Calculated properties

Crystal & Symmetry & Functional & Remark & Result \\
\hline
CAs2O5 & P1 & r²SCAN and r²SCAN+rVV10 & signs depend on the cell's orientation & r31 -0.66 pm/V; r51 0.51 pm/V; r52 0.44 pm/V; r63 0.35 pm/V; r21 -0.31 pm/V; r61 0.12 pm/V \\
rhombohedral TlNdTe2 (thallium neodymium telluride) & R-3m & r²SCAN+rVV10 & - & Tl-projected ⟨ω_ph⟩ 43 cm^-1; Nd-projected ⟨ω_ph⟩ 97 cm^-1; Te-projected ⟨ω_ph⟩ 91 cm^-1 \\